Compound & System & Method & Remark & Result \\
\hline
α-cristobalite SiO2(101) with 4.9 single silanols per nm² & reaction Mg-O-H* + SiH3(NiPr2) → Mg-O-SiH3* + HNiPr2 (next cycle's ligand exchange; following O-H* + MgCp2 → O-Mg(C5H5)* + CpH and then O-Mg(C5H5)* + H2O → O-Mg(OH)* + CpH; the grafted Mg is bonded to two O and one OH of the surface), 1.63 nm² cell & RPBE//r²SCAN+rVV10 & not checked against measurements; includes a rearrangement of the surface; the reference surface relaxed to a lower form; the starting fragment isn't quite the equation's; the surface rearranged as it relaxed & energy of adsorption of the unreacted species (exothermic taken as negative) -0.01 eV \\
otherwise chlorine-covered germanium (001)-(2×1) surface & reaction NH3(g) → NH2* + H* (dissociative adsorption) at the two atoms of one dimer (bare Ge and bare Ge), 2.56 nm² surface cell & HSE06-D3(BJ)//r²SCAN+rVV10 with a ωB97M-V cluster correction & not checked against measurements & precursor-state adsorption energy before reaction (negative = bound) -1.89 eV; reaction energy ΔE, separated reactants → product -1.30 eV \\